{"formula": "ordered Hf₀.₈Ti₀.₂O₂", "sg": "C2/m", "xc": "PBE", "average volume per atom [Å^3/atom]": 10.5}
{"formula": "Sr2ScTaO6", "sg": "C2/c", "case": "+1.5% biaxial strain in the (001) plane", "xc": "r2SCAN+D3(BJ)", "average volume per atom [Å^3/atom]": 13.2}
{"formula": "SnZrPb₂Se₆", "sg": "Cm", "xc": "PBEsol", "average volume per atom [Å^3/atom]": 31.3}
{"formula": "AlCuNb₂", "sg": "Pmmm", "case": "+2% (001) biaxial strain", "xc": "r2SCAN", "average volume per atom [Å^3/atom]": 16.1}